{"formula": "Rb₂Na₂Cd₂Te₃Se", "sg": "#6", "xc": "DFT (PBEsol)", "remark": "doubtful: the cell and its end members may not have kept one structure", "formation energy referenced to the P2/m phases of RbNaCdTe₂ and RbNaCdSe₂ [meV/atom]": 3.044}